Compound	Space group	Case	Theory	Surface energy [J/m²]
Ta3GaC	Cmcm	(130) surface	DFT-r2SCAN	2.19
(210) Cs2SnCl4 surface	I4/mmm	-	r2SCAN+rVV10	0.14
(01-1) ZrF4·3H2O surface	P-1	-	r2SCAN+rVV10	0.35
(331) MnFeCo2 surface	Fm-3m	-	DFT-r2SCAN	2.75